transition-state theory on rev-vdW-DF2//r²SCAN+rVV10 run on amorphous SiO2 with 4.1 OH per 100 Å² of surface, (cyclopentadienyl)tris(dimethylamido)hafnium adsorbed on a full inhibitor layer of pivalic acid (bound by tBuCOOH + OH* → C5H9O2* + H2O; 2.8 per nm²), less one molecule per cell,, supercell area 1.45 nm², p_gas = 10 Pa (remark: not checked against measurements; one patch of a glass that a learned potential made; the slab has a lower form; with estimated vibrations) finished: log10 of the equilibrium fractional coverage by the intact molecule, ignoring reactions (250 °C) = -7.3
RPBE ΔSCF on r²SCAN+rVV10 geometries run on Ru(0001), with a full layer of H in fcc hollows, F atom (in HF, which has no bond to the surface; bonded to H) of reacted XeF2 (split into Xe (with no bond to the surface), F (on Ru) and HF (with H from the slab, with no bond to the surface)), coverage 0.99 per nm² (remark: not checked against measurements; other products may be lower) finished: core-level F 1s binding-energy shift (relative to F bonded to Xe in gaseous XeF2, after adding the adsorbate-free surface's work function) = -0.69 eV
DFT (PBEsol) run on Bi9I2 (space group P2_1/m, No. 11), geometry optimized at the r²SCAN level, axis convention b < a < c (remark: without dispersion, so weakly bound layers or chains may lie too far apart) finished: mean Fermi velocity = 5.06 ×10⁵ m/s
DFT (PBEsol) run on polar Pca2₁ phase of ZrO2 with 18.8 cat.% Er and compensating vacancies on 4.69% of O sites, no applied stress, random alloy modelled by one Zr26Er6O61 SQS, single-domain, axis convention: 1 the longest axis, 3 parallel to P on the fluorite-referenced branch (remark: not checked against measurements; the polar phase is strongly distorted; a more distorted form of the stress-free polar phase is lower) finished: piezoelectric constant d33 = -0.6 pm/V, piezoelectric constant d31 = 6.0 pm/V, piezoelectric constant d32 = -1.8 pm/V, piezoelectric constant d15 = 6.0 pm/V, piezoelectric constant d24 = 15.8 pm/V, piezoelectric constant d33,f of a clamped film (along c) = 0.28 pm/V
r²SCAN+rVV10 run on a shorted capacitor of tetragonal (P4mm) PbTiO3 (001) between Ir(001) electrodes, 17 cation planes thick, ending in PbO, fcc Ir strained to fit the film, abrupt single-domain model (remark: the same calculation in HSE06 missed its lab check) finished: electron barrier (interface that the polarization points away from) = 0.82 eV, electron barrier (interface that the polarization points toward) = 1.02 eV, hole barrier (interface that the polarization points away from) = 1.24 eV, hole barrier (interface that the polarization points toward) = 1.03 eV
LAK on r²SCAN geometries run on amorphous Ga-Zn oxide (Ga:Zn = 2:1), Ga atom (bonded to 4 O; 3.40 Å from the defect) at interstitial H (charge +1; as a hydroxyl; nearest metals Ga at 2.4 Å, Zn at 2.5 Å, Zn at 2.5 Å, Ga at 2.7 Å and Ga at 2.8 Å) (remark: such values missed their lab check; a learned potential made the glass) finished: quadrupole coupling C_Q of ⁷¹Ga = 11.6 MHz
transition-state theory on ωB97M-V//r²SCAN+rVV10 run on hydroxylated m-ZrO2(-111) with 4.5 bridging OH/nm², reaction O-H* + Hf(MeCp)2Me2 → O-Hf(MeCp)2Me* + CH4 (Hf(MeCp)2Me2 = dimethylbis(methylcyclopentadienyl)hafnium), supercell area 1.33 nm², p_gas = 10 Pa (remark: r2SCAN+rVV10 missed its lab check on sticking probabilities; a lower path may exist) finished: Arrhenius activation energy of the reaction from the adsorbed state (250 °C) = 0.61 eV, log10 of the rate constant of the reaction from the adsorbed state in s⁻¹ (250 °C) = 5.7, log10 of the reverse rate constant in s⁻¹ (250 °C) = -9.5, log10 of the reaction probability per collision (250 °C) = -1.3
rev-vdW-DF2 run on CH3C(O)CC(CH3)O_ads on molybdenum (110) (remark: this method missed its lab check) finished: formation energy (against CH4(g), H2O(g) and H2(g)) = 2.39 eV